Simulation summary

Compound; System; Functional; Remark; A_iso(¹⁷O) [MHz]; Smallest-magnitude principal value of the ¹⁷O hyperfine tensor [MHz]; ¹⁷O hyperfine coupling Ayy (intermediate-magnitude principal value) [MHz]; ¹⁷O hyperfine coupling Azz (largest-magnitude principal value) [MHz]
a-In–Ga–Zn–O with cation ratio In:Ga:Zn = 1:3:6; "O atom (neighbours Zn at 1.90 Å (which has 3 O), Ga at 1.92 Å (4 O), Zn at 2.02 Å (4 O); 2.32 Å from the defect) at an O vacancy (charge +1; the missing O was bonded to 1 Ga and 3 Zn; nearest metals Ga at 1.6 Å, Zn at 2.0 Å, Zn at 2.0 Å, Zn at 2.6 Å and Zn at 3.5 Å)"; LAK on r2SCAN geometries; "not checked against measurements; a learned potential made the glass; this form is never the stable one in HSE06"; -51.1; -40.7; -41.0; -71.4
non-crystalline InGaZnO4 formed by cooling at 3 kelvin per picosecond; "O atom (neighbours Zn at 1.91 Å (which has 4 O), In at 2.07 Å (5 O), In at 2.07 Å (6 O); 2.41 Å from the defect) at interstitial H (charge 0; as H on metal; nearest metals Zn at 1.7 Å, Zn at 1.7 Å, Ga at 2.8 Å, In at 3.1 Å and In at 3.2 Å)"; r²SCAN; "a learned potential made the glass; the structure isn't a minimum in HSE06; this form is never the stable one in HSE06"; -33.7; -5.4; -5.8; -89.8
a-In–Ga–Zn–O with cation ratio In:Ga:Zn = 10:1:1; "O atom (neighbours Ga at 1.87 Å (which has 4 O), In at 2.07 Å (5 O), In at 2.09 Å (3 O); 3.29 Å from the defect) at an O vacancy (charge +1; the missing O was bonded to 3 In; nearest metals In at 1.7 Å, In at 2.2 Å, In at 2.3 Å, In at 3.2 Å and In at 3.6 Å)"; HSE06 on r2SCAN geometries; "not checked against measurements; a learned potential made the glass; this form is never the stable one in HSE06"; -35.8; -26.0; -26.3; -55.0
amorphous gallium zinc oxide with an atomic Ga:Zn ratio of 1:2; "O atom (neighbours Zn at 1.92 Å (which has 4 O), Zn at 1.97 Å (4 O), Zn at 1.97 Å (4 O); 2.54 Å from the defect) at interstitial H (charge 0; as H on metal; nearest metals Zn at 1.8 Å, Zn at 1.8 Å, Zn at 2.0 Å, Zn at 2.6 Å and Ga at 2.8 Å)"; LAK on r2SCAN geometries; "a learned potential made the glass; the structure isn't a minimum in HSE06; this form is never the stable one in HSE06"; -30.9; -5.4; -6.3; -81.1
a-In–Ga–Zn–O with cation ratio In:Ga:Zn = 1:3:2; "O atom (neighbours Ga at 1.89 Å (which has 4 O), Ga at 1.90 Å (4 O), Zn at 2.26 Å (5 O), In at 2.37 Å (4 O); 2.73 Å from the defect) at an O vacancy (charge +1; the missing O was bonded to 1 In and 2 Ga; nearest metals In at 2.1 Å, Ga at 2.1 Å, Ga at 2.8 Å, Ga at 3.2 Å and Ga at 3.3 Å)"; r²SCAN; "not checked against measurements; a learned potential made the glass; it may ionize in a larger cell; this form is never the stable one in HSE06"; -147; -136; -136; -169
a-In–Ga–Zn–O with cation ratio In:Ga:Zn = 4:2:3; "O atom (neighbours Ga at 1.87 Å (which has 3 O), Zn at 2.07 Å (5 O), In at 2.12 Å (6 O), In at 2.31 Å (6 O); 3.12 Å from the defect) at an O vacancy (charge +1; the missing O was bonded to 1 In, 1 Ga and 1 Zn; nearest metals Ga at 1.9 Å, Zn at 2.3 Å, In at 2.6 Å, Zn at 3.0 Å and In at 3.5 Å)"; LAK on r2SCAN geometries; "not checked against measurements; a learned potential made the glass; it may ionize in a larger cell; this form is never the stable one in HSE06"; -46.2; -36.5; -36.7; -65.4
amorphous indium gallium oxide with an atomic In:Ga ratio of 1:5; "O atom (neighbours Ga at 1.81 Å (which has 3 O), Ga at 2.07 Å (5 O), In at 2.29 Å (6 O); 2.25 Å from the defect) at an O vacancy (charge +1; the missing O was bonded to 3 Ga; nearest metals Ga at 1.2 Å, Ga at 1.8 Å, Ga at 3.3 Å, Ga at 3.6 Å and Ga at 3.6 Å)"; HSE06 on r2SCAN geometries; "not checked against measurements; a learned potential made the glass; this form is never the stable one in HSE06"; -35.3; -25.8; -26.0; -54.0
amorphous gallium zinc oxide with an atomic Ga:Zn ratio of 5:1; "O atom (neighbours Ga at 1.82 Å (which has 4 O), Ga at 1.88 Å (3 O), Zn at 2.18 Å (5 O); 2.97 Å from the defect) at an O vacancy holding one H (charge 0; as H on metal; the missing O was bonded to 3 Ga; nearest metals Ga at 1.5 Å, Ga at 1.8 Å, Ga at 2.1 Å, Ga at 3.2 Å and Ga at 3.7 Å)"; LAK on r2SCAN geometries; "not checked against measurements; a learned potential made the glass; this form is never the stable one in HSE06"; -65.0; -54.4; -54.7; -86.1
amorphous In-Zn oxide (In:Zn = 1:5); "O atom (neighbours Zn at 1.98 Å (which has 3 O), Zn at 2.01 Å (4 O), In at 2.11 Å (4 O), Zn at 2.14 Å (5 O); 2.71 Å from the defect) at an O vacancy (charge +1; the missing O was bonded to 1 In and 4 Zn; nearest metals Zn at 2.0 Å, Zn at 2.0 Å, Zn at 2.0 Å, In at 2.5 Å and Zn at 2.7 Å)"; HSE06 on r2SCAN geometries; "not checked against measurements; a learned potential made the glass; it may ionize in a larger cell; this form is never the stable one in HSE06"; -22.8; -15.4; -15.5; -37.6
amorphous gallium zinc oxide with an atomic Ga:Zn ratio of 1:1; "O atom (neighbours Ga at 1.84 Å (which has 4 O), Zn at 2.05 Å (4 O), Ga at 2.06 Å (5 O), Ga at 2.29 Å (5 O); 2.44 Å from the defect) at interstitial H (charge 0; as H on metal; nearest metals Zn at 1.8 Å, Ga at 2.6 Å, Ga at 2.7 Å, Ga at 2.8 Å and Ga at 2.9 Å)"; HSE06 on r2SCAN geometries; "a learned potential made the glass; this form is never the stable one in HSE06"; -34.5; -14.8; -14.8; -73.9
a-In–Ga–Zn–O with cation ratio In:Ga:Zn = 1:2:1; "O atom (neighbours Ga at 1.85 Å (which has 4 O), Zn at 1.94 Å (5 O), In at 2.10 Å (6 O); H at 2.10 Å; 2.1 Å from the defect) at interstitial H (charge 0; as unbonded H; nearest metals Zn at 2.3 Å, Ga at 2.5 Å, Zn at 2.7 Å, Ga at 2.7 Å and In at 2.7 Å)"; r²SCAN; "a learned potential made the glass; this form is never the stable one in HSE06"; -70.0; -52.0; -52.0; -106
a-In–Ga–Zn–O with cation ratio In:Ga:Zn = 5:1:3; "O atom (neighbours Ga at 1.90 Å (which has 4 O), Zn at 1.99 Å (4 O), Zn at 2.14 Å (3 O), In at 2.19 Å (5 O); 3.0 Å from the defect) at an O vacancy (charge +1; the missing O was bonded to 2 In and 2 Zn; nearest metals Zn at 2.0 Å, Zn at 2.0 Å, In at 2.5 Å, In at 2.7 Å and Zn at 2.8 Å)"; HSE06 on r2SCAN geometries; "not checked against measurements; a learned potential made the glass; it may ionize in a larger cell; this form is never the stable one in HSE06"; -80.7; -73.3; -73.5; -95.4
amorphous gallium zinc oxide with an atomic Ga:Zn ratio of 1:5; "O atom (neighbours Zn at 1.95 Å (which has 4 O), Zn at 1.97 Å (4 O), Zn at 1.99 Å (3 O), Zn at 2.04 Å (4 O); 3.16 Å from the defect) at an O vacancy (charge +1; the missing O was bonded to 1 Ga and 2 Zn; nearest metals Zn at 1.7 Å, Zn at 1.8 Å, Ga at 2.5 Å, Zn at 2.7 Å and Zn at 2.8 Å)"; r²SCAN; "not checked against measurements; a learned potential made the glass; this form is never the stable one in HSE06"; -32.6; -22.7; -22.8; -52.2
amorphous In-Ga-Zn oxide (In:Ga:Zn = 1:1:4); "O atom (neighbours Ga at 1.84 Å (which has 3 O), Zn at 1.96 Å (4 O), Zn at 1.97 Å (4 O), Zn at 2.16 Å (4 O); 2.79 Å from the defect) at an O vacancy (charge +1; the missing O was bonded to 2 Ga and 2 Zn; nearest metals Ga at 1.8 Å, Ga at 1.9 Å, Zn at 2.5 Å, Zn at 2.7 Å and Zn at 3.3 Å)"; HSE06 on r2SCAN geometries; "not checked against measurements; a learned potential made the glass; it may ionize in a larger cell; this form is never the stable one in HSE06"; -58.2; -47.9; -48.2; -78.4
amorphous In-Ga-Zn oxide (In:Ga:Zn = 1:4:1); "O atom (neighbours Ga at 1.85 Å (which has 4 O), Zn at 1.93 Å (3 O), Ga at 2.01 Å (4 O); 2.54 Å from the defect) at an O vacancy holding one H (charge 0; as H on metal; the missing O was bonded to 2 Ga and 1 Zn; nearest metals Ga at 1.8 Å, Ga at 2.0 Å, Zn at 2.1 Å, Ga at 2.9 Å and Ga at 3.6 Å)"; HSE06 on r2SCAN geometries; "not checked against measurements; a learned potential made the glass; it may ionize in a larger cell; this form is never the stable one in HSE06"; -113; -106; -107; -126
amorphous In-Zn oxide (In:Zn = 1:1); "O atom (neighbours Zn at 1.98 Å (which has 5 O), Zn at 2.02 Å (4 O), Zn at 2.02 Å (4 O), In at 2.16 Å (5 O); 2.42 Å from the defect) at interstitial H (charge 0; as H on metal; nearest metals Zn at 1.7 Å, In at 2.1 Å, In at 2.4 Å, In at 3.0 Å and In at 3.3 Å)"; r²SCAN; "a learned potential made the glass; the structure isn't a minimum in HSE06; this form is never the stable one in HSE06"; -28.1; -2.7; -2.9; -78.7
amorphous Ga2O3; "O atom (neighbours Ga at 1.86 Å (which has 5 O), Ga at 1.90 Å (4 O), Ga at 1.95 Å (4 O); 2.54 Å from the defect) at interstitial H (charge 0; as H on metal; nearest metals Ga at 1.8 Å, Ga at 2.3 Å, Ga at 2.7 Å, Ga at 3.0 Å and Ga at 3.0 Å)"; r²SCAN; "a learned potential made the glass; this form is never the stable one in HSE06"; -39.4; -31.0; -31.3; -55.9
a-In–Ga–Zn–O with cation ratio In:Ga:Zn = 5:1:6; "O atom (neighbours Zn at 1.94 Å (which has 4 O), Zn at 2.07 Å (5 O), Zn at 2.15 Å (5 O), In at 2.19 Å (5 O); 2.54 Å from the defect) at interstitial H (charge 0; as H on metal; nearest metals Zn at 1.8 Å, Zn at 1.8 Å, Zn at 1.8 Å, In at 2.9 Å and Zn at 3.3 Å)"; HSE06 on r2SCAN geometries; "a learned potential made the glass; the structure isn't a minimum in HSE06; this form is never the stable one in HSE06"; -28.0; -2.0; -2.2; -79.8
a-In–Ga–Zn–O with cation ratio In:Ga:Zn = 2:3:1; "O atom (neighbours Ga at 1.83 Å (which has 4 O), In at 1.98 Å (5 O), In at 2.13 Å (6 O); 1.99 Å from the defect) at an O vacancy (charge +1; the missing O was bonded to 1 In, 1 Ga and 2 Zn; nearest metals Zn at 1.9 Å, Zn at 1.9 Å, Ga at 2.0 Å, In at 2.4 Å and In at 3.3 Å)"; LAK on r2SCAN geometries; "not checked against measurements; a learned potential made the glass; the structure isn't a minimum in HSE06; this form is never the stable one in HSE06"; -30.3; -20.5; -20.9; -49.5
a-In–Ga–Zn–O with cation ratio In:Ga:Zn = 2:1:2; "O atom (neighbours In at 2.08 Å (which has 5 O), In at 2.09 Å (5 O), In at 2.18 Å (6 O); 2.96 Å from the defect) at an O vacancy (charge +1; the missing O was bonded to 3 In and 1 Ga; nearest metals Ga at 1.8 Å, In at 2.4 Å, In at 2.4 Å, In at 2.5 Å and Ga at 3.6 Å)"; LAK on r2SCAN geometries; "not checked against measurements; a learned potential made the glass; this form is never the stable one in HSE06"; -43.2; -35.0; -35.2; -59.5
amorphous In-Ga-Zn oxide (In:Ga:Zn = 1:1:2); "O atom (neighbours Zn at 1.95 Å (which has 4 O), In at 2.18 Å (4 O), In at 2.19 Å (6 O), In at 2.23 Å (5 O); 2.85 Å from the defect) at an O vacancy (charge +1; the missing O was bonded to 2 In and 2 Zn; nearest metals Zn at 1.9 Å, In at 2.0 Å, In at 2.5 Å, Zn at 3.0 Å and Ga at 3.4 Å)"; r²SCAN; "not checked against measurements; a learned potential made the glass; this form is never the stable one in HSE06"; -57.6; -48.1; -48.2; -76.5
amorphous gallium zinc oxide with an atomic Ga:Zn ratio of 2:1; "O atom (neighbours Ga at 1.79 Å (which has 3 O), Zn at 1.91 Å (4 O), Zn at 2.07 Å (4 O); 1.72 Å from the defect) at an O vacancy holding one H (charge 0; as H on metal; the missing O was bonded to 2 Ga and 1 Zn; nearest metals Zn at 1.6 Å, Ga at 1.9 Å, Ga at 2.2 Å, Zn at 3.3 Å and Zn at 3.6 Å)"; HSE06 on r2SCAN geometries; "not checked against measurements; a learned potential made the glass; this form is never the stable one in HSE06"; -26.0; -7.0; -7.4; -63.6
a-In–Ga–Zn–O with cation ratio In:Ga:Zn = 2:1:1; "O atom (neighbours Ga at 1.98 Å (which has 3 O), In at 2.17 Å (5 O), Zn at 2.17 Å (3 O), In at 2.21 Å (6 O); 2.8 Å from the defect) at an O vacancy holding one H (charge 0; as H on metal; the missing O was bonded to 3 In and 1 Zn; nearest metals Ga at 1.7 Å, In at 1.8 Å, In at 2.3 Å, Zn at 2.9 Å and In at 3.6 Å)"; LAK on r2SCAN geometries; "not checked against measurements; a learned potential made the glass; this form is never the stable one in HSE06"; -79.0; -68.0; -68.0; -102
a-In–Ga–Zn–O with cation ratio In:Ga:Zn = 4:1:1; "O atom (neighbours Zn at 1.95 Å (which has 4 O), Zn at 1.99 Å (5 O), Zn at 2.13 Å (4 O), In at 2.14 Å (3 O); 3.32 Å from the defect) at an O vacancy holding one H (charge 0; as H on metal; the missing O was bonded to 1 In and 2 Ga; nearest metals In at 1.9 Å, Zn at 2.0 Å, In at 2.4 Å, In at 2.5 Å and Ga at 3.4 Å)"; r²SCAN; "not checked against measurements; a learned potential made the glass; the structure isn't a minimum in HSE06; this form is never the stable one in HSE06"; -30.4; -19.0; -19.2; -52.9